DFT results

bare W(110), reaction MoO2(acac)2 → MoO(acac)2* + O* (MoO2(acac)2 = bis(acetylacetonato)dioxomolybdenum) at a full inhibitor layer of aniline (bound by aniline → C6H6N* + ½ H2; 2.7 per nm²), 1.48 nm² cell by rev-vdW-DF2//r2SCAN+rVV10 (remark: not checked against measurements; a higher saddle may lie on the way; from a constrained structure, not a true saddle) => transition-state energy relative to the separated reactants -1.73 eV, activation energy E_a referenced to the adsorbed state 0.55 eV, ΔE_TS, inhibited minus uninhibited surface, each at its best site 3.77 eV
hydroxylated wurtzite ZnO(0001), with 5.6 bridging OH per nm², reaction Hf(NEtMe)4 → Hf(NEtMe)3* + NEtMe* (with further changes of bonds; Hf(NEtMe)4 = tetrakis(ethylmethylamido)hafnium), 1.08 nm² cell by rev-vdW-DF2//r2SCAN+rVV10 (remark: r2SCAN+rVV10 missed its lab check on barriers; crowded by its periodic images; the polar slab has an unscreened field) => transition-state energy relative to the separated reactants -2.12 eV
amorphous Al2O3 with 7.2 OH per nm², reaction [C5H7O2]* + Hf(NMe2)4 → NMe2* + [C5H7O2]Hf(NMe2)3* (Hf(NMe2)4 = tetrakis(dimethylamido)hafnium) at a full inhibitor layer of acetylacetone (enol) (bound by Hacac + OH* → C5H7O2* + H2O; 3.6 per nm²), 1.11 nm² cell by optB88-vdW//r2SCAN+rVV10 (remark: not checked against measurements; from a constrained structure, not a true saddle; one patch of a glass that a learned potential made; the slab has a lower form; the top may be a constrained point on the way into the layer) => transition-state energy relative to the separated reactants 1.26 eV
bare Cu(111), reaction [C8H18O3P]* + Ru(tmm)(CO)3 → [C8H18O3P]Ru(tmm)(CO)2* + CO (Ru(tmm)(CO)3 = tricarbonyl(trimethylenemethane)ruthenium) at a full inhibitor layer of octylphosphonic acid (bound by OctPO3H2 → PC8H18O3* + ½ H2; 5.4 per nm²), less one molecule per cell,, 1.48 nm² cell by optB88-vdW//r2SCAN+rVV10 (remark: not checked against measurements; from a constrained structure, not a true saddle; its electronic state is in doubt; the reference layer relaxed to a lower form) => transition-state energy relative to the separated reactants 3.63 eV, activation energy E_a referenced to the adsorbed state 4.15 eV
hydroxylated SiO2(101) in the α-cristobalite phase with 4.9 single (Q³) silanol sites per nm², reaction O-H* + Ru(tmm)(CO)3 → O-Ru(CO)3(tmm·H)* (Ru(tmm)(CO)3 = tricarbonyl(trimethylenemethane)ruthenium) at a full inhibitor layer of (dimethylamino)trimethylsilane (bound by SiMe3(NMe2) + H* → SiC3H9* + C2H7N; 2.5 per nm²), 1.63 nm² of surface per supercell by ωB97M-V//r2SCAN+rVV10 (remark: not checked against measurements; from a constrained structure, not a true saddle) => transition-state energy relative to the separated reactants 1.72 eV, activation energy E_a referenced to the adsorbed state 2.24 eV, ΔE_TS, inhibited minus uninhibited surface, each at its best site 0.99 eV
m-HfO2(-111) with surface hydroxyls present as bridging OH (2.3 nm⁻²) and terminal OH (2.3 nm⁻²), reaction RuCp2 → Ru(C5H5)* + C5H5* (RuCp2 = bis(cyclopentadienyl)ruthenium), 1.31 nm² of surface per supercell by ωB97M-V//r2SCAN+rVV10 (remark: r2SCAN+rVV10 missed its lab check on barriers) => transition-state energy relative to the separated reactants 1.24 eV
clean TiN(100), reaction Mo(MeCp)(CO)2(NO) → O* + C8H7MoNO2* (Mo(MeCp)(CO)2(NO) = dicarbonyl(methylcyclopentadienyl)(nitrosyl)molybdenum) at a full inhibitor layer of aniline (bound by aniline → C6H6N* + ½ H2; 4.5 per nm²), less one molecule per cell,, 1.78 nm² of surface per supercell by r2SCAN+rVV10 (remark: not checked against measurements; the top may be a constrained point on the way into the layer) => transition-state energy relative to the separated reactants -0.19 eV, ΔE_TS, inhibited minus uninhibited surface, each at its best site 2.32 eV
native-oxide model for ruthenium consisting of a disordered RuO2 layer on Ru(0001) with 3.8 OH per square nanometre, reaction O-H* + Ru(tmm)(CO)3 → O-Ru(CO)3(tmm·H)* (Ru(tmm)(CO)3 = tricarbonyl(trimethylenemethane)ruthenium) at a full inhibitor layer of acetylacetone (enol) (bound by Hacac + OH* → C5H7O2* + H2O; 2.5 per nm²), 1.57 nm² of surface per supercell by r2SCAN+rVV10 (remark: not checked against measurements; one patch of a glass that a learned potential made) => transition-state energy relative to the separated reactants 0.92 eV, activation energy E_a referenced to the adsorbed state 1.90 eV, ΔE_TS, inhibited minus uninhibited surface, each at its best site 1.01 eV, energy of the adsorbed products relative to the separated reactants 0.06 eV
bare Ru(0001) slab, reaction TaCl5 → TaCl4* + Cl* at a full inhibitor layer of (dimethylamino)trimethylsilane (bound by SiMe3(NMe2) → SiC5H14N* + ½ H2; 1.9 per nm²), less one molecule per cell,, 1.57 nm² of surface per supercell by optB88-vdW//r2SCAN+rVV10 (remark: not checked against measurements; an unconfirmed saddle) => transition-state energy relative to the separated reactants -3.48 eV, activation energy E_a referenced to the adsorbed state 0.19 eV, ΔE_TS, inhibited minus uninhibited surface, each at its best site -0.26 eV
bare c-TaN(100) (distorted), reaction Mo(C6H6)2 → C12H11Mo* + H* (by C-H scission, on the surface's metal atoms), 1.54 nm² of surface per supercell by optB88-vdW//r2SCAN+rVV10 (remark: r2SCAN+rVV10 missed its lab check on barriers; a structure isn't fully relaxed; its electronic state is in doubt; the ideal slab's distortion is peculiar to this cell; the saddle may be that of another motion) => transition-state energy relative to the separated reactants 0.56 eV
native cobalt oxide, modelled as wurtzite CoO(0001) with 5.7 bridging OH/nm², reaction O-H* + Ru(tmm)(CO)3 → O-Ru(CO)3(tmm·H)* (Ru(tmm)(CO)3 = tricarbonyl(trimethylenemethane)ruthenium) at a full inhibitor layer of aniline (bound by aniline + OH* → C6H6N* + H2O; 3.6 per nm²), less one molecule per cell,, 1.40 nm² of surface per supercell by HSE06-D3(BJ)//r2SCAN+rVV10 (remark: not checked against measurements; a higher saddle may lie on the way; an unconfirmed saddle) => transition-state energy relative to the separated reactants 0.58 eV, activation energy E_a referenced to the adsorbed state 1.33 eV, ΔE_TS, inhibited minus uninhibited surface, each at its best site 0.21 eV
Cu2O(100) with 5.6 bridging OH per nm² (a model of copper's native oxide), reaction O-H* + HfCl4 → O-HfCl3* + HCl at a full inhibitor layer of bis(dimethylamino)dimethylsilane (bound by SiMe2(NMe2)2 + H* → SiC4H12N* + C2H7N; 1.4 per nm²), less one molecule per cell,, 1.43 nm² cell by optB88-vdW//r2SCAN+rVV10 (remark: not checked against measurements; from a constrained structure, not a true saddle; the true top may be higher) => transition-state energy relative to the separated reactants -1.02 eV, activation energy E_a referenced to the adsorbed state 0.65 eV, ΔE_TS, inhibited minus uninhibited surface, each at its best site -0.34 eV
bare Mo(110) slab, reaction CoCp(CO)2 → C7H4CoO2* + H* (by C-H scission; CoCp(CO)2 = dicarbonyl(cyclopentadienyl)cobalt), 1.12 nm² of surface per supercell by optB88-vdW//r2SCAN+rVV10 (remark: r2SCAN+rVV10 missed its lab check on barriers) => transition-state energy relative to the separated reactants -3.29 eV
Si(100)-(2×1), with one OH and one H on each dimer, and every OH on the same side of the row, reaction O-[C3H9Si]* + Hf(NMe2)4 → O-Hf(NMe2)3* + [C3H9Si]NMe2 (Hf(NMe2)4 = tetrakis(dimethylamido)hafnium) at a full inhibitor layer of (dimethylamino)trimethylsilane (bound by SiMe3(NMe2) + H* → SiC3H9* + C2H7N; 3.4 per nm²), 1.18 nm² cell by ωB97M-V//r2SCAN+rVV10 (remark: not checked against measurements; from a constrained structure, not a true saddle) => transition-state energy relative to the separated reactants 3.29 eV, activation energy E_a referenced to the adsorbed state 3.95 eV
non-crystalline Si3N4 with 4.3 surface NH2 and 4.3 surface NH per square nanometer, reaction N-H* + Hf(NMe2)4 → N-Hf(NMe2)3* + HNMe2 (Hf(NMe2)4 = tetrakis(dimethylamido)hafnium) at a full inhibitor layer of 1,2-ethanedithiol (bound by ethanedithiol + NH2* → C2H5S2* + NH3; 3.4 per nm²), 1.16 nm² of surface per supercell by rev-vdW-DF2//r2SCAN+rVV10 (remark: not checked against measurements; an unconfirmed saddle; its edge-sharing tetrahedra may be unusually reactive; one patch of a glass that a learned potential made; the reference layer relaxed to a lower form; the slab has a lower form) => transition-state energy relative to the separated reactants 1.49 eV, activation energy E_a referenced to the adsorbed state 2.20 eV, ΔE_TS, inhibited minus uninhibited surface, each at its best site 2.12 eV
amorphous MoO3 with 4.1 × 10¹⁴ OH/cm² (model of Mo native oxide), reaction O-[C3H9Si]* + Ru(EtCp)2 → O-Ru(EtCp)* + [C3H9Si]EtCp (Ru(EtCp)2 = bis(ethylcyclopentadienyl)ruthenium) at a full inhibitor layer of (dimethylamino)trimethylsilane (bound by SiMe3(NMe2) + H* → SiC3H9* + C2H7N; 2.7 per nm²), less one molecule per cell,, 1.46 nm² of surface per supercell by rev-vdW-DF2//r2SCAN+rVV10 (remark: not checked against measurements; a lower path may exist; a structure isn't fully relaxed; from a constrained structure, not a true saddle; its electronic state is in doubt; one patch of a glass that a learned potential made) => transition-state energy relative to the separated reactants 4.64 eV, activation energy E_a referenced to the adsorbed state 5.71 eV